Q: What does r2SCANh give for monoclinic CuNaO$_2$ [#12]?
A: The net moment is 0.00 μB/atom.

Task: estimate the HSE06 hybrid DFT result for tetragonal BBrO [#76].
Answer: computed band gap 5.63 eV

Q: What does HSE06 hybrid DFT give for tetragonal As$_2$Be$_3$ [#142]?
A: The computed band gap is 1.23 eV.

Task: estimate the r2SCAN+rVV10 result for MnHfN2 [P3m1].
Answer: net moment 0.00 μB/atom

Task: estimate the HSE06 hybrid DFT result for monoclinic AlLi$_3$O$_5$Si [#4].
Answer: computed band gap 6.87 eV

Task: estimate the r2SCAN+rVV10 result for monoclinic Ba$_7$BiCsGe$_3$ [#6].
Answer: bulk modulus 22 GPa

Q: What does r2SCAN meta-GGA give for orthorhombic O$_3$SiSr [#33]?
A: The density is 3.82 g/cm³, the energy above competing phases is 47 meV/atom and the cohesive energy is 6.22 eV/atom.
Measurements on O3SiSr (monoclinic, C2/c) find a density of 3.65 g/cm³.

Task: estimate the r2SCAN+rVV10 result for CsV3Te3 [P-1].
Answer: energy of formation -0.73 eV/atom

Task: estimate the r2SCAN+U result for monoclinic Ge$_2$K$_5$NiO$_8$ [#9] (remark: the magnetic order is undecided).
Answer: net moment 0.06 μB/atom

Q: What does HSE06 hybrid DFT give for triclinic AgF$_6$Pt [#2]?
A: The energy of formation is -1.35 eV/atom.

Q: What does r2SCAN meta-GGA give for tetragonal CrF$_6$LiNi [#102]?
A: The volume is 10.6 Å³/atom.

Task: estimate the DFT (PBE) result for rhombohedral ordered Cs$_{0.5}$Rb$_{0.5}$Au [#166].
Answer: energy of formation -0.28 eV/atom

Task: estimate the r2SCAN+rVV10 result for rhombohedral Lu$_2$Te$_3$ [#166].
Answer: energy of formation -1.48 eV/atom

Task: estimate the r2SCAN meta-GGA result for rhombohedral LiPt$_2$Se$_3$ [#166].
Answer: net moment 0.00 μB/atom

Q: What does r2SCAN+rVV10 give for orthorhombic BaP$_3$Rh$_3$ [#69]?
A: The net moment is 0.00 μB/atom.

Task: estimate the r2SCAN+rVV10 result for orthorhombic PRhS [#29].
Answer: volume 15.0 Å³/atom

Task: estimate the DFT (PBE) result for rhombohedral CaH$_6$Si [#148].
Answer: density 1.76 g/cm³, energy above competing phases 44 meV/atom and cohesive energy 2.68 eV/atom

Task: estimate the harmonic phonons (r2SCAN+rVV10, with PBEsol's Born charges) result for monoclinic F$_4$ORbRu [#12].
Answer: lowest optical phonon at Γ (negative if imaginary) by r2SCAN 86 cm⁻¹, highest phonon at Γ without the LO shift by r2SCAN 608 cm⁻¹, lowest phonon among the waves that double the cell (negative if imaginary) by r2SCAN 44 cm⁻¹ and top of the phonon spectrum by r2SCAN 921 cm⁻¹

Q: What does DFT (PBE) give for rhombohedral B$_2$HfMnO$_6$ [#148]?
A: The net moment is 0.00 μB/atom.

Task: estimate the r2SCAN meta-GGA result for Li2NpN2 [P-3m1].
Answer: bulk modulus 122 GPa

Q: What does DFT (PBE) give for MnO2 [Fd-3m]?
A: The density is 4.36 g/cm³ and the cohesive energy is 5.01 eV/atom.
In experiments on MnO2 (phase not stated), the density is 5.03 g/cm³ (298 K) and the cohesive energy is 1299.1 kJ/mol (298.15 K, atomisation enthalpy at 298 K).

Q: What does r2SCAN meta-GGA give for tetragonal Ce$_2$FeSb$_4$ [#115]?
A: The energy of formation is -0.78 eV/atom.

Q: What does r2SCAN+rVV10 give for orthorhombic CrKO$_6$Os [#74]?
A: The energy of formation is -1.60 eV/atom.

Task: estimate the r2SCAN meta-GGA result for rhombohedral La$_2$Rh$_3$Si [#166] (NM calculation).
Answer: density 9.18 g/cm³, cohesive energy 5.73 eV/atom and states at Fermi level 0.457 per eV per atom